DFT results

r²SCAN+U gives ScCrB2O6 in #148 a bulk modulus B0 of 194 GPa.

r²SCAN gives CrInMgO4 in #74 a bulk modulus B0 of 163 GPa.

r²SCAN gives ordered MgSiAs0.5P1.5 in #5 a bulk modulus B0 of 75 GPa.

r²SCAN gives RuMnLaGe2 in #119 a bulk modulus B0 of 109 GPa.